Simulation summary

RPBE + transition-state theory with a kT/h prefactor gives DB_N (back bonds to two Si) near the Si(110)/SiO2 interface (nitrided SiO2) (0.3 Å into the amorphous SiO2 from interface 2, total charge 0, reaction: N• + H2 → N-H + H) (remark: one path at one site in one model; the released atom ends up bonded, not free; not checked against measurements) a log10 of the ZPE-corrected forward rate constant in s⁻¹ at 125 °C of 5.0, a log10 of the ZPE-corrected forward rate constant in s⁻¹ at 400 °C of 8.5, a log10 of the backward rate constant in s⁻¹, including ZPE correction, at 125 °C of -5.8 and a log10 of the backward rate constant in s⁻¹, including ZPE correction, at 400 °C of 2.1.